a 6-layer stack of BN in Ab Bc Ab Ca Bc Ca stacking, sites lettered from the bottom, anions in capitals by rev-vdW-DF2 with spin-orbit coupling (remark: not checked against measurements) -> mean on-site electrostatic potential of layer 2 with respect to that of layer 1 (layers labeled from the bottom) 157.2 mV, mean on-site electrostatic potential of layer 3 with respect to that of layer 2 (layers labeled from the bottom) -134.0 mV, mean on-site electrostatic potential of layer 4 with respect to that of layer 3 (layers labeled from the bottom) -141.9 mV, mean on-site electrostatic potential of layer 5 with respect to that of layer 4 (layers labeled from the bottom) -138.0 mV, mean on-site electrostatic potential of layer 6 with respect to that of layer 5 (layers labeled from the bottom) 102.9 mV